DFT results

At the r²SCAN level, MgSnP₂O₈ (C2/m) shows a lattice parameter a of 7.908 Å, a b of 5.261 Å, a cell parameter along the c axis of 6.538 Å, a density ρ of 4.066 g/cc, a mean NN distance of 1.603 Å and a mean nearest-neighbour (NN) distance of magnesium for a coordination number of 6 of 2.119 Å.
At the r²SCAN level, Hf2Zn2Ga (Cmmm) shows a lattice parameter a of 4.199 Å, a b of 13.11 Å, a cell parameter along the c axis of 3.094 Å, a density ρ of 10.87 g/cc, a mean NN distance of 2.646 Å and a closest atom–atom distance of 2.475 Å.